We ran GGA-PBEsol on CaCu5 (P6/mmm) and found that its volume per atom is 15 Å^3/atom.
When a two-dimensional (2D) nanosheet of Ge3H (outermost H replaced by Br) is calculated with HSE, the conduction band minimum below the vacuum level is 5.2 eV.
When Sb6SSe2Te6 (No. 8) is calculated with PBE+D3(BJ), the ΔH_f is -0.2 eV/atom.
When C incorporated on the N sublattice (C_N) in ordered Ga0.25Al0.75N (No. 215) (1 out of 16) is calculated with GGA-PBEsol (remark: doubtful: the moment doesn't fit the electron count, so bands are partly filled on this k-mesh), the M_tot per cell is 0.525 μB and the maximum local spin moment is 0.116 μB.
We ran DFT-LDA on 3C-SiC (F-43m) and found that its max. Γ phonon freq. (computed cell) is 834.2 cm-1.
We ran r2SCAN+D3(BJ) on a neutral vacancy on the Al sublattice (V_Al) in alane (No. 227) (supercell size: 64 atoms) (remark: doubtful) and found that its M_tot per cell is 1 μB.
We ran GGA-PBEsol on Co3Pt2Cu3Al8 (Pmm2) and found that its ΔH_f is -0.5 eV/atom.
When a neutral vacancy on the Si sublattice (V_Si) (site 5 of 5) in ordered Ge0.5Si2.5N4 (No. 6) (supercell size: 28 atoms) is calculated with GGA-PBE, the average outward displacement of the defect's nearest neighbors is 0.091 Å and the largest host-atom relaxation distance is 0.161 Å.